Calculated properties

With DFT (r2SCAN), we obtain for titanium cobalt germanide (TiCoGe) (P-62m) (+1.6% uniaxial strain along [0001], other dimensions held) a net spin moment of 0.16 Bohr magnetons per atom.
Calculations on U₂RuGa₈ intermetallic (P4/mmm) (+0.8% uniaxial strain along [001]) with DFT (LDA) (remark: not the ground state; doubtful) yield a net spin moment of 0.20 Bohr magnetons per atom.
Calculations on IrCoAl₂ intermetallic (P4/mmm) (+3% biaxial strain in the (001) plane, other dimensions held) with hybrid DFT (HSE06) yield a net spin moment of 0.20 Bohr magnetons per atom.
With r2SCAN+D3(BJ), we obtain for VSnSe2Te2 (P2/m) (remark: not the ground state; doubtful: it relaxed to a cell whose proportions differ from the given one's by over 8%) a net spin moment of 0.29 Bohr magnetons per atom.
Calculations on TaNiCo₄ intermetallic (F-43m) with PBEsol+SOC yield a net spin moment of 0.63 Bohr magnetons per atom.
With rMS-RPBEl, we obtain for FePt₆Hg intermetallic (P4/mmm) a net spin moment of 0.54 Bohr magnetons per atom.
Calculations on CrPt6Tl (P4/mmm) with DFT (PBEsol) yield a net spin moment of 0.29 Bohr magnetons per atom.
With mBEEF, we obtain for Ba2RuPbS6 (P4/mmm) (at 3 GPa) a net spin moment of 0.31 Bohr magnetons per atom.
Calculations on MnIrPt₆ intermetallic (I4/mmm) (+2.4% biaxial strain in the (001) plane, other dimensions held) with HISS yield a net spin moment of 0.15 Bohr magnetons per atom.
With mBEEF, we obtain for lanthanum cobalt germanide (LaCoGe) (P4/nmm) (-0.75% biaxial strain in the (001) plane) a net spin moment of 0.13 Bohr magnetons per atom.
Calculations on DyCu₂Pb₂ intermetallic (I4/mmm) with BEEF-vdW yield a net spin moment of 0.89 Bohr magnetons per atom.
Calculations on Rh₃Co₄Ru intermetallic (Cm) with hybrid DFT (HSE06) yield a net spin moment of 1.56 Bohr magnetons per atom.
With DFT (r2SCAN), we obtain for Co₂Al₃ intermetallic (I4/mmm) (at 3 GPa) a net spin moment of 0.23 Bohr magnetons per atom.
With DFT (r2SCAN), we obtain for ZrTaFe3Co (R3m) (remark: doubtful) a net spin moment of 0.00 Bohr magnetons per atom.
With PBEsol+SOC, we obtain for cobalt tin bromide (CoSnBr₆) (R-3) a net spin moment of 0.37 Bohr magnetons per atom.
Calculations on FeCoMnNi (P2/m) with DFT (r2SCAN) (remark: not the ground state) yield a net spin moment of 2.07 Bohr magnetons per atom. As measured, FeCoMnNi (fcc, Fm-3m) has a saturation moment per atom of 0.19 μB (as-cast, not at 0 K).
With DFT (PBEsol), we obtain for strontium cobalt fluoride (SrCoF₄) (Cmcm) a net spin moment of 0.50 Bohr magnetons per atom.
Calculations on ruthenium silver fluoride (RuAgF₆) (P-31c) (at 20 GPa) with DFT (r2SCAN) yield a net spin moment of 0.38 Bohr magnetons per atom.
With PBEsol+SOC, we obtain for dysprosium copper silicide (DyCu₂Si₂) (I4/mmm) a net spin moment of 0.92 Bohr magnetons per atom.
With hybrid DFT (HSE06), we obtain for MnNi₅ intermetallic (P-62m) (-2.25% biaxial strain in the (0001) plane) a net spin moment of 1.29 Bohr magnetons per atom.
With SCAN+rVV10, we obtain for ZrMo3S5Te3 (P3m1) a net spin moment of 0.07 Bohr magnetons per atom.
Calculations on Ca3FeNb2O9 (P-3m1) with PBEsol+SOC yield a net spin moment of 0.27 Bohr magnetons per atom.
Calculations on Pd₆CoAl₂ intermetallic (Fmmm) (+2% biaxial strain in the (001) plane) with rMS-RPBEl yield a net spin moment of 0.28 Bohr magnetons per atom.
With DFT (r2SCAN), we obtain for lutetium copper oxide (LuCu₂O₄) (I4₁/a) (-2% uniaxial strain along [001]) a net spin moment of 0.14 Bohr magnetons per atom.
Calculations on Rb2MoBr6 (Fm-3m) with hybrid DFT (HSE06) yield a net spin moment of 0.22 Bohr magnetons per atom.
Calculations on MnSc₂TeO₈ (Cmmm) (spins alternating (010) planes) with DFT (r2SCAN) yield a net spin moment of 0.00 Bohr magnetons per atom.
With TPSS, we obtain for tantalum iron germanide (Ta₄Fe₅Ge) (P4/mmm) a net spin moment of 0.41 Bohr magnetons per atom.
With rev-vdW-DF2, we obtain for tungsten manganese gallium carbide (WMnGaC) (P-6m2) a net spin moment of 0.34 Bohr magnetons per atom.
With hybrid DFT (HSE06), we obtain for copper chromium selenide (Cu₂CrSe₄) (Aem2) a net spin moment of 0.14 Bohr magnetons per atom.
With LAK, we obtain for Cd₃MnMg₄S₄Te₄ (Cm) (+1.5% uniaxial strain along [010]) a net spin moment of 0.31 Bohr magnetons per atom.
With hybrid DFT (HSE06), we obtain for strontium ruthenium aluminum oxide (Sr₂RuAlO₆) (Fm-3m) (+2% biaxial strain in the (001) plane, other dimensions held) (remark: not the ground state) a net spin moment of 0.30 Bohr magnetons per atom.
Calculations on Ca2OsBiO6 (R-3) with LAK (remark: doubtful: the run may have ended in a false, metastable or unconverged electronic or spin state) yield a net spin moment of 0.00 Bohr magnetons per atom.